First-principles data

CaNb$_2$O$_6$ (C2/m, no. 12), (010) facet, film thickness 5.7 Å
functional: HSE12s
electron affinity: 2.61 eV

CdPo (F$\bar{4}$3m, no. 216), (110) facet, film thickness 14.2 Å
functional: PBEsol
electron affinity: 4.37 eV

SrAsH (P21/m), (110) surface, 9.5 Å film
functional: BEEF-vdW
electron affinity: 2.83 eV

Ca2AlNbO6 (P21/c), (010) surface, 8.1 Å film
functional: r²SCAN+D3(BJ)
electron affinity: 3.04 eV

BiCuO$_2$ (C2/m, no. 12), (010) facet, film thickness 7.2 Å
functional: AM05
electron affinity: 3.10 eV

SrHN (Cmcm), (001) surface, 13.6 Å film
functional: HSE06
electron affinity: 1.07 eV

Ga4AlSb5 (I-4m2), (100) surface, 4.3 Å film
functional: HSE06
electron affinity: 3.76 eV

KBiS2 (P-3m1), (10-10) surface, 14.0 Å film
functional: MS1
electron affinity: 3.32 eV

BaCuSF (P4/nmm), (100) surface, 16.1 Å film
functional: MS0
electron affinity: 1.44 eV

S$_3$TeW$_2$ (P2/m, no. 10), nanosheet, 3 layers thick
functional: TASK
remark: doubtful
electron affinity: 3.04 eV

Ga2BN2P (Imm2), (100) surface, 4.8 Å film
functional: PBEsol+D3(BJ)
electron affinity: 4.56 eV

O$_4$TiW (P2$_1$2$_1$2, no. 18), (010) facet, film thickness 9.9 Å
functional: HSE06
electron affinity: 4.29 eV

CdHg$_2$SeTe$_2$ (Imm2, no. 44), (100) facet, film thickness 6.8 Å
functional: HSE06
electron affinity: 4.10 eV

MoO$_2$Rb$_2$S$_2$ (C2/c, no. 15), (001) facet, film thickness 12.7 Å
functional: LDA
electron affinity: 3.48 eV

Cl$_4$Cu$_2$KLi (I222, no. 23), (001) facet, film thickness 8.0 Å
functional: LDA
electron affinity: 3.14 eV

Rb2NiCl5 (I4mm), (100) surface, 17.6 Å film
functional: HISS
electron affinity: 6.09 eV

Al2PAs (Pca21), (100) surface, 6.8 Å film
functional: LDA
electron affinity: 4.17 eV

S$_6$Sn$_5$ (C2/m, no. 12), (010) facet, film thickness 11.2 Å
functional: SOGGA
electron affinity: 4.31 eV

K2NaNbSe4 (I-42m), (001) surface, 10.9 Å film
functional: HISS
electron affinity: 3.53 eV

Ba$_2$CI$_2$N$_2$ (C2/m, no. 12), (010) facet, film thickness 11.9 Å
functional: HSE06
electron affinity: 1.49 eV

CdSe$_2$Te$_2$Zn$_3$ (R3m, no. 160), (11$\bar{2}$0) facet, film thickness 6.3 Å
functional: HSE06
electron affinity: 3.44 eV

AlN$_4$ScY$_2$ (C2/m, no. 12), (010) facet, film thickness 8.1 Å
functional: r2SCAN
electron affinity: 2.15 eV

CaSn$_2$Te$_3$ (Immm, no. 71), (100) facet, film thickness 11.2 Å
functional: r²SCAN+SOC
electron affinity: 3.76 eV

TiSnPtSe6 (P312), sheet, 1 layer
functional: HSE06
electron affinity: 5.05 eV

CuMoO$_4$-III (P$\bar{1}$, no. 2), (010) facet, film thickness 4.8 Å
functional: r2SCAN
remark: not the ground state
electron affinity: 6.37 eV

CuNaTe$_3$Zr (Pnma, no. 62), (100) facet, film thickness 14.7 Å
functional: r2SCAN
electron affinity: 3.50 eV

PtS$_5$SeSn$_2$ (Cm, no. 8), nanosheet, 2 layers thick
functional: HSE06+D3(BJ)
remark: doubtful
electron affinity: 4.49 eV

pyrophyllite dehydroxylate (Al$_2$O$_{11}$Si$_4$), nanosheet, 1-layer-thick film
functional: LDA
electron affinity: 2.80 eV

RhPoBr, neutral Po vacancy in a sheet, 36-atom cell
functional: r2SCAN
remark: doubtful
electron affinity: 4.12 eV

Pt$_3$S$_4$SeTe, neutral Te on the Se site (Te$_\text{Se}$) in a sheet, supercell of 36 atoms
functional: HSE06
remark: doubtful
electron affinity: 3.71 eV

Mo$_4$Se$_{10}$W (Cm, no. 8), nanosheet, 1-layer-thick film
functional: HSEsol
electron affinity: 3.82 eV

GaIn$_3$SSe$_3$, nanosheet
functional: HISS
electron affinity: 4.08 eV